Computed values

Ag2HgGeS3Se (Cm, monoclinic) / PBEsol / Hill-averaged shear modulus GH 16.46 GPa / isotropic Young's modulus in the Voigt–Reuss–Hill (VRH) scheme 45.11 GPa / Poisson's ratio (Hill) 0.370 / aggregate compressional wave velocity VP 3.667 km/s / transverse acoustic velocity vT in polycrystalline form 1.663 km/s / elastic Debye temperature θD 195.8 K